At the PET-MAD-S 1.6 (machine-learned potential) level, ScTlCl2F4 (space group C2/m) shows a bulk modulus of 26 GPa. As measured, unstrained ZnMn3C (perovskite, Pm-3m) has a saturation moment per atom of 0.948 μB (printed per Mn atom). At the DFT-r2SCAN level, ZnMn3C (space group Pm-3m) (+2.4% equibiaxial strain in (110)) shows a net moment of 2.01 μB per atom. At the PBE0 level, Al4Se5S (space group P1) shows a bulk modulus of 32 GPa. At the PET-OMAD-S (machine-learned potential) level, Pd2PtZr (space group P4/mmm) shows a lowest optical phonon at the zone centre (negative if imaginary) of 127.6 cm⁻¹. At the rVV10 level, RhBr3 (space group C2/m) (at 1 GPa) shows a calculated smallest direct gap of 1.074 eV. At the DFT-PBEsol level, GaAu5Sb (space group P4/mmm) shows a calculated band gap of 0.00 eV. According to DFT-HSE06, AuSr2 (space group Pnnm) (-1.2% equibiaxial strain in (010)) has a volume of 42.1 Å³ per atom. According to TM, Mg2SeBr2 (space group P-3m1) has a calculated smallest direct gap of 3.629 eV. At the DFT-HSE06 level, PdYAs (space group P-6m2) shows a calculated band gap of 0.00 eV. According to DFT (LDA), AlZnAgSc (space group F-43m) has a density of states within about 0.2 eV of the Fermi level of 0.293 states/eV per atom and a mean Fermi velocity of 8.046 10⁵ m/s. At the PET-MAD-S 1.6 (machine-learned potential) level, Al3AsSb2 (space group Imm2) (remark: without LO-TO splitting) shows a top optical phonon of 336 cm⁻¹. At the PET-MAD-S 1.6 (machine-learned potential) level, IrScLa (space group P4/nmm) (remark: doubtful: it relaxed to a cell whose proportions differ from the given one's by over 8%) shows a bulk modulus of 74 GPa.